DFT results

NbMnCoAl [F-43m] (-1.5% biaxial strain in the (001) plane, other dimensions held) was studied in DFT (r2SCAN), where its energy relative to the unstrained cell equals 9.797 meV/atom and its mean in-plane stress, positive in tension equals -8.394 GPa.
Within SevenNet-l3i5 (machine-learned potential), KLaHf₂O₆ [Pmm2, No. 25] is found to have a lowest optical phonon at the zone centre (negative if imaginary) of 42.93 cm⁻¹.